{"formula": "Ni3NbO6", "sg": "P2/c", "xc": "r2SCAN+U", "mean atomic volume [Å³/atom]": 11}
{"formula": "ScCr2Zn", "sg": "Pmma", "xc": "r2SCAN meta-GGA", "mean atomic volume [Å³/atom]": 16}
{"formula": "Cu2Al2O5", "sg": "P-1", "xc": "r2SCAN meta-GGA", "mean atomic volume [Å³/atom]": 10}
{"formula": "Sn3VO5", "sg": "P4mm", "xc": "r2SCAN+U+rVV10", "mean atomic volume [Å³/atom]": 15}